Formula, Symmetry, System, Theory, Remark, Surface energy [J/m2]
Ga6Os4SiZn, No. 3, (001) surface plane, r2SCAN, may be polar, 1.93
IrPRh, No. 216, (110) surface plane, r2SCAN, -, 1.95
Ge2Rh2Yb, No. 129, (103) surface plane, PBEsol, -, 1.39
Br24Cs8HgPb7, No. 2, (101) surface plane, r2SCAN+rVV10, -, 0.23
F5RbSi, No. 8, (010) surface plane, r2SCAN+rVV10, -, 0.23
Ba2Sb, No. 139, (001) surface plane, r2SCAN+rVV10, -, 0.45
BeS2Zn, No. 33, (320) surface plane, r2SCAN, -, 0.55
O7TiV2, No. 15, (111) surface plane, r2SCAN+U+rVV10, -, 0.91
Zn4PSeSCl, Pc, (010) surface, r2SCAN, -, 0.28
AlCaFO4Sr2, No. 46, (211) surface plane, r2SCAN, -, 1.13
CaLaAl3O7, P21, (100) surface, r2SCAN, -, 1.36
Ag3Al5S9, No. 5, (001) surface plane, r2SCAN+rVV10, -, 0.55